Computed values

Formula & Symmetry & System & Functional & Remark & Result \\
\hline
BaMgPd2Ag2 & P-3m1 & - & r²SCAN & - & DOS within ~0.2 eV of E_F 0.383 states/eV per atom \\
ZnSiAs2 & R3m & at 3 GPa & LDA+SOC & - & DOS within ~0.2 eV of E_F 0.149 states/eV per atom \\
orthorhombic MoRu2W & Pmmm & lattice parameters set to WMoPt2 values & optB88-vdW & - & DOS within ~0.2 eV of E_F 1.269 states/eV per atom; average Fermi velocity 4.241 10⁵ m/s \\
tetragonal Al3GaNi4 & P4/mmm & - & HSE06 & - & DOS within ~0.2 eV of E_F 0.299 states/eV per atom \\
cubic Al2PdRu & Fm-3m & lattice parameters set to Hf2RuPd values & r²SCAN & - & DOS within ~0.2 eV of E_F 0.499 states/eV per atom \\
Ir5Pt3 & P4/mmm & on the lattice of Ir5Rh3 & LDA & - & DOS within ~0.2 eV of E_F 1.197 states/eV per atom \\
tetragonal Co2HfSi2 & I4/mmm & biaxially strained by +1% in the (110) plane & HSE06 & - & DOS within ~0.2 eV of E_F 0.288 states/eV per atom; energy difference ΔE with respect to the unstrained lattice 3.626 meV atom⁻¹; average in-plane normal stress (+ tensile, − compressive) 4.466 GPa \\
orthorhombic B4GaP4Sb & Imm2 & - & LDA & - & DOS within ~0.2 eV of E_F 0.041 states/eV per atom \\
orthorhombic SiV5 & Cmmm & - & optB86b-vdW & - & DOS within ~0.2 eV of E_F 0.994 states/eV per atom \\
tetragonal PtRu2Y3 & P4/mmm & lattice parameters set to Y3Ru2Ni values & GGA-PBEsol & - & DOS within ~0.2 eV of E_F 0.346 states/eV per atom; free-carrier plasma energy averaged over all directions 4.666 eV; intraband plasma frequency ω_p (E ∥ c) 5.308 eV; directionally averaged resistivity–mean free path product 15.96 10⁻¹⁶ Ω m²; product of resistivity and electron mean free path in the ab plane 17.78 10⁻¹⁶ Ω m²; ρ × λ parallel to the c axis 13.25 10⁻¹⁶ Ω m² \\
Zn2SeTe & R-3m & on the lattice of Sn2SeTe & GGA-PBEsol & - & DOS within ~0.2 eV of E_F 0.840 states/eV per atom \\
ZrNb3C4 & Pm-3m & - & LDA & - & DOS within ~0.2 eV of E_F 0.322 states/eV per atom \\
hexagonal Ir3Rh3V2 & P-6m2 & - & r2SCAN+SOC & - & DOS within ~0.2 eV of E_F 0.482 states/eV per atom \\
tetragonal CoNb2 & I4/mcm & - & optB88-vdW & - & DOS within ~0.2 eV of E_F 0.937 states/eV per atom \\
monoclinic AuCa2Cu3 & Cm & - & HSEsol+SOC & - & DOS within ~0.2 eV of E_F 0.317 states/eV per atom \\
In3GaBi4 & P-43m & - & LDA & - & DOS within ~0.2 eV of E_F 0.102 states/eV per atom \\
SrPd2P2 & P4/mmm & - & r²SCAN & - & DOS within ~0.2 eV of E_F 0.310 states/eV per atom; free-carrier plasma energy averaged over all directions 4.444 eV; in-plane Drude plasma frequency 4.327 eV; intraband plasma frequency ω_p (E ∥ c) 4.667 eV; directionally averaged resistivity–mean free path product 17.24 10⁻¹⁶ Ω m²; product of resistivity and electron mean free path in the ab plane 18.61 10⁻¹⁶ Ω m² \\
TaAu & Cmme & at 10 GPa & LDA & - & DOS within ~0.2 eV of E_F 0.660 states/eV per atom; average Fermi velocity 5.055 10⁵ m/s \\
tetragonal Ru6SiZn & P4/mmm & - & r²SCAN & - & DOS within ~0.2 eV of E_F 1.027 states/eV per atom \\
rhombohedral O2PbV & R-3m & +2% strain along [11-20], no Poisson relaxation & HSE06 & doubtful: the cells may be in different spin or electronic states, so their differences needn't come from the stated change & DOS within ~0.2 eV of E_F 0.100 states/eV per atom; spin polarization near the Fermi level 21.14 %; energy difference ΔE with respect to the unstrained lattice -2.410 meV atom⁻¹; stress along the uniaxial loading direction (positive for tension) 2.601 GPa \\
MnCo4Ga3 & R-3m & -3.6% biaxial strain in the (0001) plane & r²SCAN & - & DOS within ~0.2 eV of E_F 0.511 states/eV per atom; spin polarization near the Fermi level 35.39 %; largest local magnetic moment (spin contribution) 3.208 μB; energy difference ΔE with respect to the unstrained lattice 40.13 meV atom⁻¹; average in-plane normal stress (+ tensile, − compressive) -15.92 GPa \\
TaNi & P4/nmm & +1.5% biaxial strain in the (001) plane & GGA-PBEsol & - & DOS within ~0.2 eV of E_F 0.561 states/eV per atom; average Fermi velocity 4.318 10⁵ m/s; energy difference ΔE with respect to the unstrained lattice 6.075 meV atom⁻¹; average in-plane normal stress (+ tensile, − compressive) 4.549 GPa \\
orthorhombic CuO2Sr & - & biaxially strained by -2% in the (010) plane & GGA-PBEsol & doubtful: a missing or small moment may come from starting with too little spin, or none & DOS within ~0.2 eV of E_F 0.173 states/eV per atom \\
TaRh2 & Cmcm & -3.6% biaxial strain in the (010) plane & AM05 & - & DOS within ~0.2 eV of E_F 0.718 states/eV per atom \\